HgS (P4₂/mnm)
functional: M06-HF
remark: doubtful
computed max. energy gap near E_F: 4.702 eV
computed ε(lowest unoccupied) − ε(highest occupied): 4.702 eV
measured: HgS (P3121): band gap 2.1 eV (red form)

V₂S (P4/nmm), sheet, 3-layer stack
functional: rVV10
electron work function: 4.51 eV

TiMo₃S₂Se₆ (Cm), sulfur-site arsenic (AsS) (next to 3 Mo), 1 in every 4 substituted
functional: PET-OMAD-S (machine-learned potential)
remark: doubtful: it includes the strain energy of another functional's geometry
substitutional energy: 1.59 eV

Nb₂Pt₉Al (P4/mmm), platinum-site gold (AuPt) (site 3 of 4), 1 in every 18 substituted
functional: PBEsol
substitutional energy: 1.34 eV

Hf₂S (101̄1) surface (P6₃/mmc), 5.6 Å thick
functional: PBEsol
electron work function: 4.13 eV

PdIn₂, (111) film, thickness ~7 Å, Zn replacing the outermost In atoms
functional: PBEsol
electron work function: 4.28 eV

ordered In₀.₃₇₅Ga₀.₃₇₅Al₀.₂₅As (R3m), neutral arsenic monovacancy (VAs) (site 4 of 8), 64 atoms/cell
functional: r2SCAN
average nearest-neighbor outward relaxation at the defect site: -0.180 Å
largest displacement magnitude among host-lattice atoms: 0.372 Å

TiCuAl₆ (Cmmm), neutral copper on the titanium site (CuTi), 32-atom cell, chemical potentials of the pure elements
functional: BEEF-vdW
remark: doubtful: it includes the strain energy of another functional's geometry
formation energy: 1.60 eV